{"compound": "La8RuRhPt2", "space_group": "P2/m", "method": "r²SCAN", "product of resistivity and electron mean free path along the least favourable axis [×10⁻¹⁶ Ω m²]": 37.4}
{"compound": "rhombohedral Nd2Fe15Al2", "space_group": "R-3m, rhombohedral", "method": "r²SCAN", "product of resistivity and electron mean free path along the least favourable axis [×10⁻¹⁶ Ω m²]": 19.0, "transport spin polarisation [%]": 61}
{"compound": "orthorhombic YCo2In5", "space_group": "Immm, orthorhombic", "method": "r²SCAN", "product of resistivity and electron mean free path along the least favourable axis [×10⁻¹⁶ Ω m²]": 31.4}
{"compound": "hexagonal ordered BaCuAs0.5P0.5", "space_group": "P-6m2, hexagonal", "method": "r²SCAN", "product of resistivity and electron mean free path along the least favourable axis [×10⁻¹⁶ Ω m²]": 239}
{"compound": "tetragonal HfMo2Al2", "space_group": "P4/mbm, tetragonal", "method": "r²SCAN", "product of resistivity and electron mean free path along the least favourable axis [×10⁻¹⁶ Ω m²]": 41.6}
{"compound": "orthorhombic Fe3Ni4Pt4", "space_group": "Immm, orthorhombic", "method": "r²SCAN", "product of resistivity and electron mean free path along the least favourable axis [×10⁻¹⁶ Ω m²]": 19.4, "transport spin polarisation [%]": 55}
{"compound": "orthorhombic Sc2IrCuIn4", "space_group": "Amm2, orthorhombic", "method": "r²SCAN", "product of resistivity and electron mean free path along the least favourable axis [×10⁻¹⁶ Ω m²]": 33.5}
{"compound": "monoclinic V2RuIr", "space_group": "P2_1/m, monoclinic", "method": "r²SCAN", "product of resistivity and electron mean free path along the least favourable axis [×10⁻¹⁶ Ω m²]": 19.7, "transport spin polarisation [%]": -4}
{"compound": "orthorhombic BaSrSb3", "space_group": "Pnna, orthorhombic", "method": "r²SCAN+rVV10", "product of resistivity and electron mean free path along the least favourable axis [×10⁻¹⁶ Ω m²]": 105}
{"compound": "tetragonal ScPd5Al4", "space_group": "P4/mmm, tetragonal", "method": "r²SCAN", "product of resistivity and electron mean free path along the least favourable axis [×10⁻¹⁶ Ω m²]": 13.1}
{"compound": "Co3PdSb8", "space_group": "P2/m", "method": "r²SCAN", "product of resistivity and electron mean free path along the least favourable axis [×10⁻¹⁶ Ω m²]": 53.8}
{"compound": "tetragonal MnPd5Sn", "space_group": "P4/mmm, tetragonal", "method": "r²SCAN", "product of resistivity and electron mean free path along the least favourable axis [×10⁻¹⁶ Ω m²]": 13.3, "transport spin polarisation [%]": 28}